Compound; Space group; Case; Method; Remark; me* [m_e]
monoclinic MnPbS2; C2/m, no. 12; -; DFT (PBE); doubtful; 0.29
cubic perovskite RbZnF3; -; +1% (110) biaxial strain; DFT (PBEsol); -; 0.42